crystal  space group  theory  remark  direction-averaged hole mass m_h (harmonic mean) [m₀]
orthorhombic KCs3I4  Cmmm  DFT (PBEsol)  doubtful  1.075
tetragonal AgCdPS4  I-4  TPSS  -  0.804